Calculated properties

At the r2SCAN meta-GGA level, Ni3Bi on amorphous ZrO2 (remark: a learned potential made the glass) shows a work function of the parted electrode of 3.997 eV and a unrelaxed work of separation of 0.377 J/m².
At the r2SCAN meta-GGA level, largely disordered Y in contact with a-HfSiO4, interfacial oxygen 7 nm⁻² (remark: a learned potential made the glass) shows a work function of the parted electrode of 3.040 eV.
At the r2SCAN meta-GGA level, crystalline W3TiC4 on amorphous HfSiO4 with 7 O/nm² between them (remark: a learned potential made the glass) shows a work function of the parted electrode of 5.365 eV.
At the r2SCAN meta-GGA level, Be in contact with a-ZrO2 (remark: a learned potential made the glass) shows a work function of the parted electrode of 4.082 eV and a unrelaxed work of separation of 2.974 J/m².
According to r2SCAN meta-GGA, Ir3Re on amorphous Al2O3 (remark: a learned potential made the glass) has a work function of the parted electrode of 5.064 eV and a unrelaxed work of separation of 1.428 J/m².
At the r2SCAN meta-GGA level, crystalline CdMo on amorphous HfSiO4 with 4.5 O/nm² between them (remark: a learned potential made the glass) shows a work function of the parted electrode of 4.521 eV and a unrelaxed work of separation of 1.449 J/m².
At the r2SCAN meta-GGA level, crystalline Ta3MoN4 in contact with a-HfO2, interfacial oxygen 7 nm⁻² (remark: a learned potential made the glass) shows a work function of the parted electrode of 6.821 eV.
At the r2SCAN meta-GGA level, largely disordered BaPt in contact with a-ZrO2, interfacial oxygen 2 nm⁻² (remark: a learned potential made the glass) shows a work function of the parted electrode of 2.794 eV and a unrelaxed work of separation of 2.860 J/m².
At the r2SCAN meta-GGA level, largely disordered Ni3Ti in contact with a-HfO2, interfacial oxygen 7 nm⁻² (remark: a learned potential made the glass) shows a work function of the parted electrode of 4.674 eV.
According to r2SCAN meta-GGA, largely disordered Ni3Hf in contact with a-HfO2 (remark: a learned potential made the glass) has a work function of the parted electrode of 3.750 eV and a unrelaxed work of separation of 3.452 J/m².
According to r2SCAN meta-GGA, crystalline Ir3V in contact with a-HfSiO4, interfacial oxygen 7 nm⁻² (remark: a learned potential made the glass) has a work function of the parted electrode of 5.814 eV and a unrelaxed work of separation of 1.485 J/m².
According to r2SCAN meta-GGA, crystalline V3ZrN4 in contact with a-Al2O3 (remark: a learned potential made the glass) has a work function of the parted electrode of 3.051 eV and a unrelaxed work of separation of 1.573 J/m².
At the r2SCAN meta-GGA level, crystalline AlW on amorphous ZrO2 (remark: a learned potential made the glass) shows a work function of the parted electrode of 4.127 eV and a unrelaxed work of separation of 3.076 J/m².
According to r2SCAN meta-GGA, crystalline Os in contact with a-HfO2, interfacial oxygen 4.5 nm⁻² (remark: a learned potential made the glass) has a work function of the parted electrode of 5.835 eV and a unrelaxed work of separation of 1.558 J/m².
According to r2SCAN meta-GGA, Au3Ta in contact with a-HfSiO4 (remark: a learned potential made the glass) has a work function of the parted electrode of 4.647 eV and a unrelaxed work of separation of 0.361 J/m².
According to r2SCAN meta-GGA, crystalline HfTi in contact with a-HfO2, interfacial oxygen 7 nm⁻² (remark: a learned potential made the glass) has a work function of the parted electrode of 4.023 eV and a unrelaxed work of separation of 3.550 J/m².
At the r2SCAN meta-GGA level, crystalline MoNbC2 in contact with a-ZrO2, interfacial oxygen 4.5 nm⁻² (remark: a learned potential made the glass) shows a work function of the parted electrode of 5.281 eV.
According to r2SCAN meta-GGA, crystalline Ta3HfN4 in contact with a-HfO2, interfacial oxygen 7 nm⁻² (remark: a learned potential made the glass) has a work function of the parted electrode of 5.615 eV.
At the r2SCAN meta-GGA level, crystalline Ta3ZrC4 on amorphous ZrO2 with 4.5 O/nm² between them (remark: a learned potential made the glass) shows a work function of the parted electrode of 5.034 eV.
According to r2SCAN meta-GGA, crystalline Ir3Mo in contact with a-HfO2, interfacial oxygen 4.5 nm⁻² (remark: a learned potential made the glass) has a work function of the parted electrode of 5.890 eV and a unrelaxed work of separation of 2.386 J/m².
According to r2SCAN meta-GGA, crystalline Ti3HfN4 in contact with a-HfO2, interfacial oxygen 2 nm⁻² (remark: a learned potential made the glass) has a work function of the parted electrode of 4.368 eV and a unrelaxed work of separation of 3.289 J/m².
At the r2SCAN meta-GGA level, largely disordered LuNb in contact with a-Al2O3, interfacial oxygen 4.5 nm⁻² (remark: a learned potential made the glass) shows a work function of the parted electrode of 3.240 eV.
According to r2SCAN meta-GGA, Zr3Sc in contact with a-ZrO2 (remark: a learned potential made the glass) has a work function of the parted electrode of 3.316 eV and a unrelaxed work of separation of 4.303 J/m².
According to r2SCAN meta-GGA, crystalline Rh in contact with a-Al2O3, interfacial oxygen 2 nm⁻² (remark: a learned potential made the glass) has a work function of the parted electrode of 5.557 eV and a unrelaxed work of separation of 1.414 J/m².